Calculated properties

[r2SCAN+SOC] LaPtSi3 (space group #107): formation energy = -0.9 eV per atom
[HSE06] WNb2Rh3 (space group #123): formation energy = -0.4 eV per atom
[r2SCAN] BaSrCa2Cu (space group #123): formation energy = 0.0 eV per atom
[PBEsol] Ba2CaH6 (space group Fm-3m): formation energy = -0.4 eV per atom
[TPSS] Ca3Mg3Ge2O2 (space group #42) (remark: doubtful: it includes the strain energy of another functional's geometry): formation energy = -1.4 eV per atom
[PET-MAD-S 1.6 (machine-learned potential)] Cd2Sn2AsP3 (space group #5): formation energy = -0.2 eV per atom
[WC] BaAgIn2 (space group R3m): formation energy = -0.3 eV per atom
[HSE06] Pd2AgZn (space group Fm-3m): formation energy = -0.4 eV per atom
[LDA] aluminum monoxycarbide (space group #122) (remark: doubtful: it includes the strain energy of another functional's geometry): formation energy = -1.4 eV per atom
[r2SCAN] Pd2Cd5Au (space group #65): formation energy = -0.3 eV per atom
[rVV10] MgCuZn2O4 (space group #25): formation energy = -1.5 eV per atom
[r2SCAN+D3(BJ)] Zr6Al3CN2 (space group C2/m): formation energy = -1.1 eV per atom
[r2SCAN+D3(BJ)] AgCu2AlS4 (space group I-42m) (remark: doubtful: it includes the strain energy of another functional's geometry): formation energy = -0.6 eV per atom
[BEEF-vdW] Tl2NbIO6 (space group #160): formation energy = -1.3 eV per atom
[HSE06] SnZnSe2 (space group #8): formation energy = -0.5 eV per atom
[PBEsol] IrPtAl2 (space group Fm-3m): formation energy = -0.9 eV per atom